Simulation summary

| formula | case | method | remark | result |
|---|---|---|---|---|
| native oxide of molybdenum, modeled as amorphous MoO3 with 4.1 OH per nm² | MoO2Cl2 adsorbed on a full inhibitor layer of pyridine (bound by pyridine → C5H4N* + H*; 2.0 per nm²), less one molecule per cell,, surface cell area 1.46 nm² | transition-state theory on r2SCAN+rVV10 | not checked against measurements; a better pose may have been missed; its electronic state is in doubt; one patch of a glass that a learned potential made; with estimated vibrations | molecular desorption activation energy from the local Arrhenius slope at 400 °C 1.15 eV; log10 of the prefactor of molecular desorption in s⁻¹ at 400 °C 18.1; log10 of the rate constant for non-dissociative desorption in s⁻¹ at 250 °C 7.0; log10 of the rate constant for non-dissociative desorption in s⁻¹ at 400 °C 9.5; log10 of the rate constant for non-dissociative desorption in s⁻¹ at 550 °C 11.0 |
| amorphous SiO2 with 4.1×10¹⁴ OH/cm² | bis(N,N'-diisopropylacetamidinato)manganese adsorbed on a full inhibitor layer of (dimethylamino)trimethylsilane (bound by SiMe3(NMe2) + H* → SiC3H9* + C2H7N; 2.8 per nm²), surface cell area 1.45 nm² | transition-state theory on r2SCAN+rVV10 | not checked against measurements; one patch of a glass that a learned potential made; the slab has a lower form; with estimated vibrations | molecular desorption activation energy from the local Arrhenius slope at 250 °C 0.75 eV; log10 of the prefactor of molecular desorption in s⁻¹ at 250 °C 20.0; log10 of the rate constant for non-dissociative desorption in s⁻¹ at 150 °C 11.1; log10 of the rate constant for non-dissociative desorption in s⁻¹ at 250 °C 12.8 |
| bare W(110) | MoCl5 adsorbed on a full inhibitor layer of butanal (bound by butanal → C4H7O* + ½ H2; 4.0 per nm²), less one molecule per cell,, 1.48 nm² cell | transition-state theory on optB88-vdW//r2SCAN+rVV10 | not checked against measurements; the inhibitors move aside, over an unknown barrier; with estimated vibrations | molecular desorption activation energy from the local Arrhenius slope at 400 °C 3.89 eV; log10 of the rate constant for non-dissociative desorption in s⁻¹ at 250 °C -18.8; log10 of the rate constant for non-dissociative desorption in s⁻¹ at 400 °C -10.4; log10 of the rate constant for non-dissociative desorption in s⁻¹ at 550 °C -5.1 |
| hydroxylated rutile SnO2(110), with 4.7 terminal OH and 4.7 bridging OH per nm² | tricarbonyl(2,3-dimethylbutadiene)ruthenium adsorbed, 1.29 nm² cell | transition-state theory on HSE06-D3(BJ)//r2SCAN+rVV10 | not checked against measurements; sensitive to the slab's thickness | molecular desorption activation energy from the local Arrhenius slope at 250 °C 0.60 eV; log10 of the rate constant for non-dissociative desorption in s⁻¹ at 150 °C 10.5; log10 of the rate constant for non-dissociative desorption in s⁻¹ at 250 °C 11.9; log10 of the rate constant for non-dissociative desorption in s⁻¹ at 350 °C 12.8 |
| bare TiN(100) | bis(ethylcyclopentadienyl)ruthenium adsorbed on a full inhibitor layer of 1,3-diisopropylimidazol-2-ylidene (bound by IiPr → C9H15N2* + ½ H2; 1.7 per nm²), less one molecule per cell,, 1.78 nm² cell | transition-state theory on rev-vdW-DF2//r2SCAN+rVV10 | not checked against measurements; its electronic state is in doubt; with estimated vibrations | molecular desorption activation energy from the local Arrhenius slope at 250 °C 0.87 eV; log10 of the rate constant for non-dissociative desorption in s⁻¹ at 150 °C 7.8; log10 of the rate constant for non-dissociative desorption in s⁻¹ at 250 °C 9.9; log10 of the rate constant for non-dissociative desorption in s⁻¹ at 350 °C 11.2 |
| disordered RuO2 layer on Ru(0001), with 3.8 OH per nm² (a model of ruthenium's native oxide) | pentakis(dimethylamido)tantalum adsorbed, 1.57 nm² cell | transition-state theory on rev-vdW-DF2//r2SCAN+rVV10 | not checked against measurements; its electronic state is in doubt; one patch of a glass that a learned potential made | molecular desorption activation energy from the local Arrhenius slope at 250 °C 1.88 eV; log10 of the rate constant for non-dissociative desorption in s⁻¹ at 150 °C -1.1; log10 of the rate constant for non-dissociative desorption in s⁻¹ at 250 °C 3.2; log10 of the rate constant for non-dissociative desorption in s⁻¹ at 350 °C 6.1; log10 of the rate constant for non-dissociative desorption in s⁻¹ at 450 °C 8.2 |
| amorphous HfO2 with 6.7×10¹⁴ OH/cm² | SiH3Cl adsorbed, surface cell area 1.19 nm² | transition-state theory on optB88-vdW//r2SCAN+rVV10 | not checked against measurements; one patch of a glass that a learned potential made | molecular desorption activation energy from the local Arrhenius slope at 250 °C 0.48 eV; log10 of the rate constant for non-dissociative desorption in s⁻¹ at 150 °C 11.4; log10 of the rate constant for non-dissociative desorption in s⁻¹ at 250 °C 12.5 |
| NH2/H-terminated Si(100)-(2×1) (one of each per dimer, all NH2 on the same side of the dimer row) | methoxo(methyl)bis(methylcyclopentadienyl)hafnium adsorbed, surface cell area 1.18 nm² | transition-state theory on HSE06-D3(BJ)//r2SCAN+rVV10 | not checked against measurements; crowded by its periodic images | molecular desorption activation energy from the local Arrhenius slope at 250 °C 0.80 eV; log10 of the rate constant for non-dissociative desorption in s⁻¹ at 150 °C 10.0; log10 of the rate constant for non-dissociative desorption in s⁻¹ at 250 °C 11.8; log10 of the rate constant for non-dissociative desorption in s⁻¹ at 350 °C 13.0 |
| amorphous Al2O3 with 7.2 F per nm² | bis(ethylcyclopentadienyl)ruthenium adsorbed, 1.11 nm² cell | transition-state theory on ωB97M-V//r2SCAN+rVV10 | not checked against measurements; one patch of a glass that a learned potential made; the slab has a lower form | molecular desorption activation energy from the local Arrhenius slope at 250 °C 1.20 eV; log10 of the rate constant for non-dissociative desorption in s⁻¹ at 150 °C 3.4; log10 of the rate constant for non-dissociative desorption in s⁻¹ at 250 °C 6.1; log10 of the rate constant for non-dissociative desorption in s⁻¹ at 350 °C 8.0; log10 of the rate constant for non-dissociative desorption in s⁻¹ at 450 °C 9.3 |
| bare TiC(100) | tricarbonyl(trimethylenemethane)ruthenium adsorbed, 1.21 nm² cell | transition-state theory on rev-vdW-DF2//r2SCAN+rVV10 | not checked against measurements; a lower, reacted state exists | molecular desorption activation energy from the local Arrhenius slope at 250 °C 1.38 eV; log10 of the rate constant for non-dissociative desorption in s⁻¹ at 150 °C 3.8; log10 of the rate constant for non-dissociative desorption in s⁻¹ at 250 °C 7.0; log10 of the rate constant for non-dissociative desorption in s⁻¹ at 350 °C 9.1; log10 of the rate constant for non-dissociative desorption in s⁻¹ at 450 °C 10.6 |
| Ru (0001), bare | dimethylbis(methylcyclopentadienyl)hafnium adsorbed on a full inhibitor layer of butanethiol (bound by BuSH → C4H9S* + ½ H2; 5.7 per nm²), less one molecule per cell,, surface cell area 1.57 nm² | transition-state theory on optB88-vdW//r2SCAN+rVV10 | not checked against measurements; with estimated vibrations | molecular desorption activation energy from the local Arrhenius slope at 250 °C 0.83 eV; log10 of the rate constant for non-dissociative desorption in s⁻¹ at 150 °C 8.4; log10 of the rate constant for non-dissociative desorption in s⁻¹ at 250 °C 10.4; log10 of the rate constant for non-dissociative desorption in s⁻¹ at 350 °C 11.6 |
| Mo(110) with a (2×1) overlayer of 0.5 ML O in threefold hollow sites | MoF6 adsorbed, surface cell area 1.12 nm² | transition-state theory on r2SCAN+rVV10 | not checked against measurements; includes a rearrangement of the surface | molecular desorption activation energy from the local Arrhenius slope at 250 °C 2.24 eV; log10 of the prefactor of molecular desorption in s⁻¹ at 250 °C 16.1; log10 of the rate constant for non-dissociative desorption in s⁻¹ at 150 °C -10.6; log10 of the rate constant for non-dissociative desorption in s⁻¹ at 250 °C -5.5; log10 of the rate constant for non-dissociative desorption in s⁻¹ at 350 °C -2.0; log10 of the rate constant for non-dissociative desorption in s⁻¹ at 450 °C 0.4 |
| clean c-TaN(100), distorted | bis(acetylacetonato)dioxomolybdenum adsorbed, surface cell area 1.54 nm² | transition-state theory on optB88-vdW//r2SCAN+rVV10 | not checked against measurements; a structure isn't fully relaxed; crowded by its periodic images; its electronic state is in doubt; the adsorbed molecule has a nearly broken bond; the ideal slab's distortion is peculiar to this cell | molecular desorption activation energy from the local Arrhenius slope at 250 °C 7.48 eV; log10 of the rate constant for non-dissociative desorption in s⁻¹ at 150 °C -65.4; log10 of the rate constant for non-dissociative desorption in s⁻¹ at 250 °C -48.4; log10 of the rate constant for non-dissociative desorption in s⁻¹ at 350 °C -36.8; log10 of the rate constant for non-dissociative desorption in s⁻¹ at 450 °C -28.5 |
| Cu (111), bare | bis(ethylcyclopentadienyl)ruthenium adsorbed on a full inhibitor layer of 1-hexene (bound by BuCHCH2 → C6H11* + ½ H2; 2.7 per nm²), less one molecule per cell,, surface cell area 1.48 nm² | transition-state theory on optB88-vdW//r2SCAN+rVV10 | not checked against measurements; the inhibitors move aside, over an unknown barrier; with estimated vibrations | molecular desorption activation energy from the local Arrhenius slope at 250 °C 1.30 eV; log10 of the rate constant for non-dissociative desorption in s⁻¹ at 150 °C 2.7; log10 of the rate constant for non-dissociative desorption in s⁻¹ at 250 °C 5.7; log10 of the rate constant for non-dissociative desorption in s⁻¹ at 350 °C 7.7 |
| hydroxylated w-ZnO(0001) with 5.6 bridging OH nm⁻² | MoCl5 adsorbed on a full inhibitor layer of aniline (bound by aniline + OH* → C6H6N* + H2O; 4.9 per nm²), less one molecule per cell,, surface cell area 1.44 nm² | transition-state theory on r2SCAN+rVV10 | not checked against measurements; the adsorbed precursor is ionized, so this holds only at about one per cell; the polar slab has an unscreened field; with estimated vibrations | molecular desorption activation energy from the local Arrhenius slope at 400 °C 0.82 eV; log10 of the prefactor of molecular desorption in s⁻¹ at 400 °C 16.5; log10 of the rate constant for non-dissociative desorption in s⁻¹ at 250 °C 8.6; log10 of the rate constant for non-dissociative desorption in s⁻¹ at 400 °C 10.4; log10 of the rate constant for non-dissociative desorption in s⁻¹ at 550 °C 11.5 |
| amorphous Si3N4 with 4.3×10¹⁴ cm⁻² NH2 and 4.3×10¹⁴ cm⁻² NH | bis(cyclopentadienyl)nickel adsorbed, surface cell area 1.16 nm² | transition-state theory on optB88-vdW//r2SCAN+rVV10 | not checked against measurements; one patch of a glass that a learned potential made; the slab has a lower form | molecular desorption activation energy from the local Arrhenius slope at 250 °C 0.70 eV; log10 of the rate constant for non-dissociative desorption in s⁻¹ at 150 °C 8.0; log10 of the rate constant for non-dissociative desorption in s⁻¹ at 250 °C 9.6; log10 of the rate constant for non-dissociative desorption in s⁻¹ at 350 °C 10.7; log10 of the rate constant for non-dissociative desorption in s⁻¹ at 450 °C 11.4 |
| amorphous WO3 with 4.1 OH/nm² (model of the native oxide on W) | MoCl5 adsorbed on a full inhibitor layer of acetic acid (bound by AcOH + OH* → C2H3O2* + H2O; 3.4 per nm²), less one molecule per cell,, surface cell area 1.46 nm² | transition-state theory on rev-vdW-DF2//r2SCAN+rVV10 | not checked against measurements; one patch of a glass that a learned potential made; with estimated vibrations | molecular desorption activation energy from the local Arrhenius slope at 400 °C 0.88 eV; log10 of the rate constant for non-dissociative desorption in s⁻¹ at 250 °C 9.0; log10 of the rate constant for non-dissociative desorption in s⁻¹ at 400 °C 10.9; log10 of the rate constant for non-dissociative desorption in s⁻¹ at 550 °C 12.1 |
| Co native oxide surface model: wurtzite CoO(0001), 5.7 OH/nm², all bridging | ethanol adsorbed, surface cell area 1.40 nm² | transition-state theory on optB88-vdW//r2SCAN+rVV10 | not checked against measurements; includes a rearrangement of the surface; this method nearly closes the oxide's gap | molecular desorption activation energy from the local Arrhenius slope at 250 °C 1.11 eV; log10 of the rate constant for non-dissociative desorption in s⁻¹ at 150 °C 3.4; log10 of the rate constant for non-dissociative desorption in s⁻¹ at 250 °C 5.9; log10 of the rate constant for non-dissociative desorption in s⁻¹ at 350 °C 7.7; log10 of the rate constant for non-dissociative desorption in s⁻¹ at 450 °C 8.9 |